With DFT-r2SCAN, we obtain for a Ga atom (bonded to 4 O; 3.85 Å from the defect) at an O vacancy (charge 0; the missing O was bonded to 2 Ga and 1 Zn; nearest metals Ga at 1.5 Å, Ga at 1.8 Å, Zn at 2.7 Å, Ga at 3.4 Å and Zn at 3.5 Å) in amorphous indium gallium zinc oxide with an atomic ratio of In:Ga:Zn = 1:3:2 (remark: not checked against measurements; a learned potential made the glass; with the core hole its sign may differ) an initial-state Ga 1s binding-energy shift (relative to its element's mean in the defect-free film) of 0.17 eV and an initial-state Ga 1s binding-energy shift (relative to the same atom without the defect) of 0.07 eV. With DFT-r2SCAN, we obtain for a Ga atom (bonded to 4 O; 3.46 Å from the defect) at an O vacancy holding one H (charge -1; as H on metal; the missing O was bonded to 2 In and 1 Ga; nearest metals In at 1.6 Å, In at 2.0 Å, In at 2.9 Å, In at 3.5 Å and Ga at 3.5 Å) in amorphous InGaZnO4 of low density (5.24 g/cm³) (remark: not checked against measurements; a learned potential made the glass; metals trap two of the electrons, and in HSE06 such forms are almost never as stable as charge +1; without the cell's charged background, about 0.2 eV higher per unit of positive charge; with the core hole its sign may differ) an initial-state Ga 1s binding-energy shift (relative to its element's mean in the defect-free film) of -0.08 eV and an initial-state Ga 1s binding-energy shift (relative to the same atom without the defect) of -0.24 eV.